Calculated properties

crystal & space group & system & theory & remark & result \\
\hline
BiSbTe$_{3}$ & P2/m & Mn$_{i}$ defect, an ordered alloy, with the pure elements as reservoirs & rev-vdW-DF2 with HSE06 band edges & an unsure finite-size correction; a lower state may be missing; not checked against measurements & formation energy with Fermi level in mid gap 0.56 eV; most stable charge with Fermi level in mid gap 2 e \\
Cl elimination from adsorbed SiCl$_{4}$ to adsorbed SiCl$_{3}$ on Si-terminated PtSi(011) (lattice axes b < a < c) carrying 10.1 Pt/nm² & - & 1.58 nm² cell & optB88-vdW//rev-vdW-DF2 & not checked against measurements; the surface itself rearranges; an adsorbed state may be short-lived & reaction energy (each species adsorbed separately) -1.69 eV \\
α-germanium & - & S$_{Ge}$-Vac$_{Ge}$, at the measured lattice, charge -1, spin 1/2, about Cs symmetry, nucleus: Ge with 4 Ge at 2.45 to 2.46 Å, 4.28 Å from the atom with the most spin, mean of 2 alike & r2SCAN on HSE06 geometries & probably depends on the cell's size; sensitive to the k-mesh; the isotropic part lacks core polarization & isotropic ⁷³Ge hyperfine coupling a -5.45 MHz; axial ⁷³Ge hyperfine coupling b (A∥ = a + 2b) -1.29 MHz \\
otherwise H-terminated Si(001)-2×1 & - & band of the symmetric Ge-H stretch of GeH3 bonded to Ge (one mode per cell) at the reacting site after the step Ge2H6(g) → Ge2H5* + H* (at the two atoms of one dimer (bare Ge and bare Ge)), 2.4 nm² cell & r2SCAN+rVV10 & the product may have lower forms & harmonic wavenumber 2126 cm-1; anharmonic wavenumber (Morse estimate) 2049 cm-1; harmonic wavenumber with D in place of H 1507 cm-1 \\